Relaxed structures from a DFT study of these cases:
- dichlorodimethylsilane adsorbed on bare Cu(111)
- the reaction SiMe2Cl2 → SiC2H6Cl* + Cl* (SiMe2Cl2 = dichlorodimethylsilane) on bare Cu(111)
- the reaction SiMe2Cl2 → SiMe2Cl* + Cl* (SiMe2Cl2 = dichlorodimethylsilane) on bare Cu(111)
- the reaction SiMe2Cl2 → C2H5Cl2Si* + H* (by C-H scission; SiMe2Cl2 = dichlorodimethylsilane) on bare Cu(111)

They can include metastable forms and reference structures, such as a clean host or a free molecule. Learned potentials proposed many of the starting structures, and made any amorphous part.

A slab (C2Cl2Cu64H6Si), relaxed in r2SCAN+rVV10 with the first 32 atoms held:
75
Lattice="10.07 0 0 -5.035 8.7209 0 0 0 25" pbc="T T F"
Cu 0 1.454 6
Cu 2.518 1.454 6
Cu 5.035 1.454 6
Cu 7.552 1.454 6
Cu -1.259 3.634 6
Cu 1.259 3.634 6
Cu 3.776 3.634 6
Cu 6.294 3.634 6
Cu -2.518 5.814 6
Cu 0 5.814 6
Cu 2.518 5.814 6
Cu 5.035 5.814 6
Cu -3.776 7.994 6
Cu -1.259 7.994 6
Cu 1.259 7.994 6
Cu 3.776 7.994 6
Cu 1.259 0.727 8.056
Cu 3.776 0.727 8.056
Cu 6.294 0.727 8.056
Cu 8.811 0.727 8.056
Cu 0 2.907 8.056
Cu 2.518 2.907 8.056
Cu 5.035 2.907 8.056
Cu 7.552 2.907 8.056
Cu -1.259 5.087 8.056
Cu 1.259 5.087 8.056
Cu 3.776 5.087 8.056
Cu 6.294 5.087 8.056
Cu -2.518 7.267 8.056
Cu 0 7.267 8.056
Cu 2.518 7.267 8.056
Cu 5.035 7.267 8.056
Cu 2.508 0.005 10.099
Cu 5.03 0.003 10.107
Cu 7.543 0.002 10.105
Cu 10.065 0.006 10.099
Cu 1.252 2.182 10.099
Cu 3.768 2.183 10.099
Cu 6.285 2.185 10.099
Cu 8.803 2.184 10.095
Cu -0.008 4.365 10.106
Cu 2.511 4.363 10.096
Cu 5.027 4.364 10.1
Cu 7.545 4.365 10.1
Cu -1.264 6.542 10.106
Cu 1.246 6.547 10.111
Cu 3.773 6.546 10.095
Cu 6.287 6.547 10.097
Cu -0.008 1.459 12.138
Cu 2.509 1.458 12.14
Cu 5.023 1.465 12.134
Cu 7.548 1.464 12.131
Cu -1.272 3.63 12.131
Cu 1.255 3.632 12.133
Cu 3.769 3.638 12.138
Cu 6.285 3.637 12.142
Cu -2.534 5.816 12.134
Cu 2.518 5.814 12.118
Cu 5.03 5.819 12.138
Cu -3.785 7.998 12.141
Cu -1.274 8.001 12.134
Cu 3.775 7.998 12.133
Cu -0.009 5.815 12.158
Cu 1.25 8.002 12.159
H 3.099 5.549 14.688
Cl -0.229 5.466 15.158
Cl 1.364 8.388 15.161
C 2.903 5.654 15.76
Si 1.306 6.523 16.057
H 2.881 4.653 16.197
H 3.731 6.215 16.197
C 0.869 6.758 17.837
H -0.087 7.274 17.936
H 0.793 5.79 18.336
H 1.635 7.353 18.338

A slab (C2Cl2Cu64H6Si), relaxed in r2SCAN+rVV10 with the first 32 atoms held:
75
Lattice="10.07 0 0 -5.035 8.7209 0 0 0 25" pbc="T T F"
Cu 0 1.454 6
Cu 2.518 1.454 6
Cu 5.035 1.454 6
Cu 7.552 1.454 6
Cu -1.259 3.634 6
Cu 1.259 3.634 6
Cu 3.776 3.634 6
Cu 6.294 3.634 6
Cu -2.518 5.814 6
Cu 0 5.814 6
Cu 2.518 5.814 6
Cu 5.035 5.814 6
Cu -3.776 7.994 6
Cu -1.259 7.994 6
Cu 1.259 7.994 6
Cu 3.776 7.994 6
Cu 1.259 0.727 8.056
Cu 3.776 0.727 8.056
Cu 6.294 0.727 8.056
Cu 8.811 0.727 8.056
Cu 0 2.907 8.056
Cu 2.518 2.907 8.056
Cu 5.035 2.907 8.056
Cu 7.552 2.907 8.056
Cu -1.259 5.087 8.056
Cu 1.259 5.087 8.056
Cu 3.776 5.087 8.056
Cu 6.294 5.087 8.056
Cu -2.518 7.267 8.056
Cu 0 7.267 8.056
Cu 2.518 7.267 8.056
Cu 5.035 7.267 8.056
Cu 2.497 0.001 10.121
Cu 5.029 0.007 10.081
Cu 7.554 0.008 10.087
Cu -1.262 2.194 10.107
Cu 1.242 2.178 10.101
Cu 3.766 2.184 10.09
Cu 6.292 2.196 10.114
Cu -0.018 4.356 10.114
Cu 2.512 4.367 10.085
Cu 5.041 4.359 10.108
Cu 7.543 4.364 10.111
Cu -1.274 6.537 10.112
Cu 1.254 6.544 10.084
Cu -3.773 6.553 10.143
Cu 3.772 6.559 10.102
Cu -5.028 8.713 10.092
Cu 7.533 1.437 12.117
Cu 2.52 1.477 12.118
Cu 5.017 1.451 12.123
Cu 1.265 3.643 12.121
Cu 3.75 3.638 12.128
Cu 0.031 5.835 12.115
Cu 2.51 5.826 12.129
Cu 4.985 5.819 12.107
Cu -1.242 8.01 12.116
Cu 1.249 8.002 12.117
Cu -0.018 1.431 12.15
Cu -1.229 3.621 12.174
Cu 6.245 3.621 12.182
Cu -2.506 5.84 12.162
Cu -3.778 8.008 12.237
Cu 3.764 8.017 12.154
Cl 7.536 4.361 14.029
Si -0.145 0.626 14.325
Cl -3.685 7.822 14.739
H 3.029 7.724 14.801
H 1.464 2.416 14.986
H 7.605 0.675 15.145
C 3.385 8.669 15.216
C 0.49 2.071 15.339
H -0.213 2.905 15.269
H 3.632 8.518 16.271
H 0.577 1.767 16.387

A slab (C2Cl2Cu64H6Si), relaxed in r2SCAN+rVV10 with the first 32 atoms held:
75
Lattice="10.07 0 0 -5.035 8.7209 0 0 0 25" pbc="T T F"
Cu 0 1.454 6
Cu 2.518 1.454 6
Cu 5.035 1.454 6
Cu 7.552 1.454 6
Cu -1.259 3.634 6
Cu 1.259 3.634 6
Cu 3.776 3.634 6
Cu 6.294 3.634 6
Cu -2.518 5.814 6
Cu 0 5.814 6
Cu 2.518 5.814 6
Cu 5.035 5.814 6
Cu -3.776 7.994 6
Cu -1.259 7.994 6
Cu 1.259 7.994 6
Cu 3.776 7.994 6
Cu 1.259 0.727 8.056
Cu 3.776 0.727 8.056
Cu 6.294 0.727 8.056
Cu 8.811 0.727 8.056
Cu 0 2.907 8.056
Cu 2.518 2.907 8.056
Cu 5.035 2.907 8.056
Cu 7.552 2.907 8.056
Cu -1.259 5.087 8.056
Cu 1.259 5.087 8.056
Cu 3.776 5.087 8.056
Cu 6.294 5.087 8.056
Cu -2.518 7.267 8.056
Cu 0 7.267 8.056
Cu 2.518 7.267 8.056
Cu 5.035 7.267 8.056
Cu 2.508 0.005 10.098
Cu 5.029 0.002 10.106
Cu 7.541 0.003 10.109
Cu 10.063 0.004 10.098
Cu 1.251 2.182 10.098
Cu 3.766 2.182 10.095
Cu 6.287 2.184 10.1
Cu 8.805 2.183 10.097
Cu -0.008 4.36 10.094
Cu 2.51 4.367 10.108
Cu 5.028 4.364 10.101
Cu 7.545 4.364 10.101
Cu -1.27 6.545 10.094
Cu 1.256 6.547 10.115
Cu 3.766 6.542 10.11
Cu 6.286 6.546 10.098
Cu -0.009 1.457 12.139
Cu 2.508 1.456 12.138
Cu 5.023 1.466 12.128
Cu 7.546 1.465 12.134
Cu -1.269 3.636 12.137
Cu 1.245 3.63 12.131
Cu 3.772 3.631 12.131
Cu 6.287 3.639 12.142
Cu -2.528 5.818 12.139
Cu -0.019 5.811 12.113
Cu 5.035 5.817 12.132
Cu -3.786 7.998 12.14
Cu -1.278 7.997 12.13
Cu 3.773 8.003 12.133
Cu 2.51 5.814 12.166
Cu 1.246 8.002 12.16
H -0.529 5.366 14.652
Cl 2.781 5.599 15.148
Cl 0.922 8.363 15.159
C -0.357 5.49 15.727
Si 1.148 6.505 16.041
H -0.244 4.496 16.164
H -1.241 5.969 16.155
C 1.548 6.764 17.826
H 2.455 7.36 17.938
H 1.703 5.803 18.32
H 0.727 7.284 18.324

A slab (C2Cl2Cu64H6Si), relaxed in r2SCAN+rVV10 with the first 32 atoms held:
75
Lattice="10.07 0 0 -5.035 8.7209 0 0 0 25" pbc="T T F"
Cu 0 1.454 6
Cu 2.518 1.454 6
Cu 5.035 1.454 6
Cu 7.552 1.454 6
Cu -1.259 3.634 6
Cu 1.259 3.634 6
Cu 3.776 3.634 6
Cu 6.294 3.634 6
Cu -2.518 5.814 6
Cu 0 5.814 6
Cu 2.518 5.814 6
Cu 5.035 5.814 6
Cu -3.776 7.994 6
Cu -1.259 7.994 6
Cu 1.259 7.994 6
Cu 3.776 7.994 6
Cu 1.259 0.727 8.056
Cu 3.776 0.727 8.056
Cu 6.294 0.727 8.056
Cu 8.811 0.727 8.056
Cu 0 2.907 8.056
Cu 2.518 2.907 8.056
Cu 5.035 2.907 8.056
Cu 7.552 2.907 8.056
Cu -1.259 5.087 8.056
Cu 1.259 5.087 8.056
Cu 3.776 5.087 8.056
Cu 6.294 5.087 8.056
Cu -2.518 7.267 8.056
Cu 0 7.267 8.056
Cu 2.518 7.267 8.056
Cu 5.035 7.267 8.056
Cu -0.006 0.027 10.111
Cu -1.251 2.179 10.107
Cu 1.24 2.179 10.103
Cu 3.769 2.186 10.085
Cu 6.289 2.186 10.086
Cu -2.504 4.353 10.107
Cu -0.006 4.391 10.096
Cu 2.493 4.354 10.107
Cu 5.029 4.365 10.087
Cu -1.257 6.546 10.117
Cu 1.245 6.546 10.117
Cu 3.773 6.544 10.086
Cu 6.284 6.544 10.085
Cu -2.508 8.713 10.116
Cu -0.006 8.719 10.117
Cu 2.496 8.713 10.116
Cu 2.52 1.474 12.102
Cu 5.027 1.5 12.109
Cu 7.535 1.473 12.103
Cu 3.768 3.641 12.122
Cu 6.287 3.64 12.122
Cu -2.559 5.806 12.102
Cu 2.544 5.806 12.105
Cu 5.027 5.812 12.132
Cu -3.79 7.984 12.111
Cu 3.774 7.984 12.112
Cu -0.007 1.447 12.238
Cu -1.243 3.638 12.166
Cu 1.227 3.635 12.164
Cu -0.006 5.793 12.185
Cu -1.309 8.027 12.185
Cu 1.294 8.027 12.186
Cl -0.012 7.315 14.035
Si 0.013 3.27 14.273
Cl 0.007 1.148 14.759
H 2.439 3.391 14.899
H 7.649 3.412 14.878
H 1.627 4.95 15.119
H -1.59 4.957 15.124
C -1.494 3.873 15.221
C 1.516 3.868 15.231
H -1.35 3.627 16.279
H 1.362 3.638 16.29

A slab (C2Cl2Cu64H6Si), relaxed in r2SCAN+rVV10 with the first 32 atoms held:
75
Lattice="10.07 0 0 -5.035 8.7209 0 0 0 25" pbc="T T F"
Cu 0 1.454 6
Cu 2.518 1.454 6
Cu 5.035 1.454 6
Cu 7.552 1.454 6
Cu -1.259 3.634 6
Cu 1.259 3.634 6
Cu 3.776 3.634 6
Cu 6.294 3.634 6
Cu -2.518 5.814 6
Cu 0 5.814 6
Cu 2.518 5.814 6
Cu 5.035 5.814 6
Cu -3.776 7.994 6
Cu -1.259 7.994 6
Cu 1.259 7.994 6
Cu 3.776 7.994 6
Cu 1.259 0.727 8.056
Cu 3.776 0.727 8.056
Cu 6.294 0.727 8.056
Cu 8.811 0.727 8.056
Cu 0 2.907 8.056
Cu 2.518 2.907 8.056
Cu 5.035 2.907 8.056
Cu 7.552 2.907 8.056
Cu -1.259 5.087 8.056
Cu 1.259 5.087 8.056
Cu 3.776 5.087 8.056
Cu 6.294 5.087 8.056
Cu -2.518 7.267 8.056
Cu 0 7.267 8.056
Cu 2.518 7.267 8.056
Cu 5.035 7.267 8.056
Cu 2.511 0.003 10.093
Cu 5.026 0.004 10.096
Cu 7.543 0.005 10.098
Cu 10.062 0.006 10.098
Cu 1.25 2.185 10.099
Cu 3.768 2.187 10.106
Cu 6.286 2.184 10.098
Cu 8.803 2.185 10.101
Cu -0.01 4.366 10.098
Cu 2.51 4.361 10.105
Cu 5.024 4.367 10.118
Cu 7.545 4.365 10.098
Cu -1.267 6.546 10.096
Cu 1.248 6.547 10.094
Cu 3.772 6.545 10.106
Cu 6.283 6.543 10.107
Cu -0.011 1.461 12.141
Cu 2.503 1.451 12.126
Cu 5.03 1.453 12.131
Cu 7.543 1.459 12.141
Cu -1.268 3.64 12.141
Cu 1.24 3.639 12.133
Cu 6.291 3.634 12.132
Cu -2.518 5.819 12.129
Cu -0.01 5.82 12.136
Cu 2.5 5.825 12.119
Cu -3.783 8.008 12.129
Cu -1.268 7.999 12.136
Cu 1.248 8.001 12.135
Cu 3.763 8.008 12.131
Cu 3.761 3.635 12.16
Cu 5.025 5.823 12.162
H 2.037 6.294 14.68
Cl 5.343 6.025 15.143
Cl 3.463 3.28 15.154
C 2.212 6.158 15.753
Si 3.711 5.129 16.048
H 1.327 5.678 16.178
H 2.331 7.147 16.202
C 4.13 4.853 17.826
H 5.014 4.223 17.922
H 3.298 4.364 18.338
H 4.329 5.807 18.318

A slab (C2Cl2Cu64H6Si), relaxed in r2SCAN+rVV10 with the first 32 atoms held:
75
Lattice="10.07 0 0 -5.035 8.7209 0 0 0 25" pbc="T T F"
Cu 0 1.454 6
Cu 2.518 1.454 6
Cu 5.035 1.454 6
Cu 7.552 1.454 6
Cu -1.259 3.634 6
Cu 1.259 3.634 6
Cu 3.776 3.634 6
Cu 6.294 3.634 6
Cu -2.518 5.814 6
Cu 0 5.814 6
Cu 2.518 5.814 6
Cu 5.035 5.814 6
Cu -3.776 7.994 6
Cu -1.259 7.994 6
Cu 1.259 7.994 6
Cu 3.776 7.994 6
Cu 1.259 0.727 8.056
Cu 3.776 0.727 8.056
Cu 6.294 0.727 8.056
Cu 8.811 0.727 8.056
Cu 0 2.907 8.056
Cu 2.518 2.907 8.056
Cu 5.035 2.907 8.056
Cu 7.552 2.907 8.056
Cu -1.259 5.087 8.056
Cu 1.259 5.087 8.056
Cu 3.776 5.087 8.056
Cu 6.294 5.087 8.056
Cu -2.518 7.267 8.056
Cu 0 7.267 8.056
Cu 2.518 7.267 8.056
Cu 5.035 7.267 8.056
Cu 2.51 0.006 10.099
Cu 5.026 0.004 10.099
Cu 7.544 0.013 10.113
Cu 10.063 0.005 10.097
Cu 1.252 2.186 10.098
Cu 3.767 2.186 10.099
Cu 6.291 2.182 10.116
Cu 8.797 2.182 10.115
Cu -0.006 4.365 10.097
Cu 2.509 4.364 10.098
Cu 5.024 4.364 10.095
Cu 7.545 4.366 10.099
Cu -1.266 6.545 10.101
Cu 1.251 6.543 10.095
Cu 3.768 6.543 10.093
Cu 6.285 6.545 10.1
Cu 0.002 1.458 12.13
Cu 2.506 1.459 12.142
Cu 5.012 1.457 12.13
Cu 1.25 3.64 12.138
Cu 3.764 3.641 12.138
Cu -1.264 3.652 12.128
Cu 6.277 3.654 12.123
Cu -2.527 5.824 12.139
Cu -0.009 5.819 12.138
Cu 2.508 5.817 12.132
Cu 5.023 5.819 12.135
Cu -3.782 7.999 12.135
Cu -1.271 7.999 12.139
Cu 1.244 7.989 12.125
Cu 3.772 7.99 12.119
Cu 7.542 1.456 12.194
H 4.452 7.754 14.65
H 1.399 7.298 14.75
Cl 7.436 1.811 14.904
H 0.158 0.287 15.655
C 4.456 8.203 15.65
C 1.395 7.639 15.791
H 0.428 8.099 15.996
Si 7.809 0.109 16.069
H 1.512 6.765 16.436
H 4.764 7.438 16.367
Cl 7.78 0.764 18.015

A slab (C2Cl2Cu64H6Si), relaxed in r2SCAN+rVV10 with the first 32 atoms held:
75
Lattice="10.07 0 0 -5.035 8.7209 0 0 0 25" pbc="T T F"
Cu 0 1.454 6
Cu 2.518 1.454 6
Cu 5.035 1.454 6
Cu 7.552 1.454 6
Cu -1.259 3.634 6
Cu 1.259 3.634 6
Cu 3.776 3.634 6
Cu 6.294 3.634 6
Cu -2.518 5.814 6
Cu 0 5.814 6
Cu 2.518 5.814 6
Cu 5.035 5.814 6
Cu -3.776 7.994 6
Cu -1.259 7.994 6
Cu 1.259 7.994 6
Cu 3.776 7.994 6
Cu 1.259 0.727 8.056
Cu 3.776 0.727 8.056
Cu 6.294 0.727 8.056
Cu 8.811 0.727 8.056
Cu 0 2.907 8.056
Cu 2.518 2.907 8.056
Cu 5.035 2.907 8.056
Cu 7.552 2.907 8.056
Cu -1.259 5.087 8.056
Cu 1.259 5.087 8.056
Cu 3.776 5.087 8.056
Cu 6.294 5.087 8.056
Cu -2.518 7.267 8.056
Cu 0 7.267 8.056
Cu 2.518 7.267 8.056
Cu 5.035 7.267 8.056
Cu -0.003 0.004 10.086
Cu 2.518 0.006 10.103
Cu 5.021 0.006 10.106
Cu 7.549 0.008 10.09
Cu -1.261 2.191 10.089
Cu 1.265 2.193 10.133
Cu 3.769 2.173 10.106
Cu 6.271 2.173 10.12
Cu -2.515 4.363 10.089
Cu -0.015 4.359 10.063
Cu 2.504 4.372 10.116
Cu 5.034 4.364 10.09
Cu -3.779 6.546 10.086
Cu -1.248 6.549 10.133
Cu 1.257 6.532 10.118
Cu 3.752 6.534 10.126
Cu -0.027 1.452 12.122
Cu 7.562 1.463 12.13
Cu -1.279 3.632 12.133
Cu 6.299 3.65 12.129
Cu 3.783 3.66 12.087
Cu -2.54 5.806 12.121
Cu 5.045 5.817 12.122
Cu -3.809 7.985 12.105
Cu 1.278 7.999 12.091
Cu 3.775 8.015 12.124
Cu 2.466 1.484 12.164
Cu 5.075 1.484 12.18
Cu 1.214 3.666 12.167
Cu -0.002 5.772 12.171
Cu -1.265 7.948 12.164
Cu 2.521 5.825 12.253
Cl 3.781 0.743 14.009
Si 0.825 4.834 14.295
Cl 2.677 5.867 14.781
H 1.84 2.615 14.916
H -0.516 6.874 14.916
H -1.429 5.377 15.142
H 0.088 2.643 15.152
C -0.444 5.839 15.248
C 1.006 3.23 15.253
H 1.155 3.475 16.31
H -0.161 5.829 16.306

A slab (C2Cl2Cu64H6Si), relaxed in r2SCAN+rVV10 with the first 32 atoms held:
75
Lattice="10.07 0 0 -5.035 8.7209 0 0 0 25" pbc="T T F"
Cu 0 1.454 6
Cu 2.518 1.454 6
Cu 5.035 1.454 6
Cu 7.552 1.454 6
Cu -1.259 3.634 6
Cu 1.259 3.634 6
Cu 3.776 3.634 6
Cu 6.294 3.634 6
Cu -2.518 5.814 6
Cu 0 5.814 6
Cu 2.518 5.814 6
Cu 5.035 5.814 6
Cu -3.776 7.994 6
Cu -1.259 7.994 6
Cu 1.259 7.994 6
Cu 3.776 7.994 6
Cu 1.259 0.727 8.056
Cu 3.776 0.727 8.056
Cu 6.294 0.727 8.056
Cu 8.811 0.727 8.056
Cu 0 2.907 8.056
Cu 2.518 2.907 8.056
Cu 5.035 2.907 8.056
Cu 7.552 2.907 8.056
Cu -1.259 5.087 8.056
Cu 1.259 5.087 8.056
Cu 3.776 5.087 8.056
Cu 6.294 5.087 8.056
Cu -2.518 7.267 8.056
Cu 0 7.267 8.056
Cu 2.518 7.267 8.056
Cu 5.035 7.267 8.056
Cu 2.515 0.006 10.08
Cu 5.046 0.002 10.124
Cu 7.546 0.01 10.086
Cu 1.257 2.195 10.097
Cu 3.769 2.201 10.122
Cu 6.277 2.184 10.115
Cu 8.805 2.184 10.091
Cu 0.01 4.357 10.114
Cu 2.509 4.384 10.113
Cu 5.009 4.352 10.126
Cu 7.545 4.362 10.096
Cu -1.261 6.544 10.079
Cu 1.259 6.538 10.098
Cu 3.767 6.539 10.098
Cu 6.29 6.543 10.088
Cu 5.012 8.716 10.111
Cu 2.489 1.417 12.093
Cu -0.014 1.457 12.124
Cu 7.552 1.479 12.118
Cu -1.259 3.638 12.134
Cu 6.297 3.648 12.134
Cu -2.513 5.824 12.117
Cu -0.033 5.819 12.112
Cu 5.065 5.841 12.102
Cu -3.784 8 12.124
Cu -1.271 7.985 12.11
Cu 5.026 1.457 12.164
Cu 1.251 3.634 12.174
Cu 3.727 3.666 12.212
Cu 2.511 5.842 12.203
Cu 1.256 7.997 12.173
Cu 3.772 8.01 12.181
H 2.511 7.317 13.133
C 2.778 4.046 14.009
H 1.851 3.504 14.275
H 2.611 5.091 14.323
Cl 4.547 1.445 14.849
Cl 5.782 4.539 15.046
Si 4.029 3.441 15.206
C 3.517 3.502 16.985
H 2.633 2.881 17.141
H 3.272 4.529 17.266
H 4.315 3.144 17.636

A slab (C2Cl2Cu64H6Si), relaxed in r2SCAN+rVV10 with the first 32 atoms held:
75
Lattice="10.07 0 0 -5.035 8.7209 0 0 0 25" pbc="T T F"
Cu 0 1.454 6
Cu 2.518 1.454 6
Cu 5.035 1.454 6
Cu 7.553 1.454 6
Cu -1.259 3.634 6
Cu 1.259 3.634 6
Cu 3.776 3.634 6
Cu 6.294 3.634 6
Cu -2.517 5.814 6
Cu 0 5.814 6
Cu 2.517 5.814 6
Cu 5.035 5.814 6
Cu -3.776 7.994 6
Cu -1.259 7.994 6
Cu 1.259 7.994 6
Cu 3.776 7.994 6
Cu 1.259 0.727 8.056
Cu 3.776 0.727 8.056
Cu 6.294 0.727 8.056
Cu 8.811 0.727 8.056
Cu 0 2.907 8.056
Cu 2.517 2.907 8.056
Cu 5.035 2.907 8.056
Cu 7.552 2.907 8.056
Cu -1.259 5.087 8.056
Cu 1.259 5.087 8.056
Cu 3.776 5.087 8.056
Cu 6.294 5.087 8.056
Cu -2.518 7.267 8.056
Cu 0 7.267 8.056
Cu 2.518 7.267 8.056
Cu 5.035 7.267 8.056
Cu 2.507 0.006 10.094
Cu 5.031 0.006 10.104
Cu 7.543 0.004 10.105
Cu 10.063 0.005 10.096
Cu 1.251 2.184 10.096
Cu 3.767 2.186 10.097
Cu 6.286 2.186 10.099
Cu 8.806 2.184 10.094
Cu -0.008 4.367 10.105
Cu 2.51 4.365 10.098
Cu 5.026 4.365 10.1
Cu 7.544 4.365 10.099
Cu -1.266 6.542 10.103
Cu 1.249 6.547 10.114
Cu 3.769 6.545 10.098
Cu 6.284 6.546 10.098
Cu -0.008 1.458 12.134
Cu 2.507 1.46 12.136
Cu 5.021 1.467 12.132
Cu 7.546 1.467 12.127
Cu -1.273 3.634 12.128
Cu 1.253 3.633 12.131
Cu 3.767 3.639 12.14
Cu 6.282 3.641 12.139
Cu -2.535 5.82 12.132
Cu 2.515 5.815 12.131
Cu 5.026 5.82 12.14
Cu -3.786 8.001 12.136
Cu -1.276 8.005 12.119
Cu 3.775 7.999 12.13
Cu -0.014 5.817 12.156
Cu 1.249 8.005 12.158
H -1.802 8.303 14.713
Cl 1.535 8.288 15.126
Cl -0.157 5.422 15.174
C -1.588 8.208 15.782
Si -0.017 7.285 16.059
H 3.515 0.494 16.202
H -2.426 7.685 16.247
C 0.447 7.044 17.831
H 1.382 6.49 17.91
H 0.574 8.01 18.325
H -0.332 6.484 18.354
